We ran r2SCAN + T-matrix and Boltzmann transport on a germanium-on-zinc substitution in ZnInGaO₄ in R3m (ordered host, defect charge +2, defect density 1E20/cm³, carrier scattering of phonons omitted, direction-averaged) (remark: this method missed its lab check on dopants that give free carriers; the real, disordered material conducts heat much less well) and found that its lattice thermal conductivity at 300 K (with only the defect's mass change) is 24.7 W/(m K).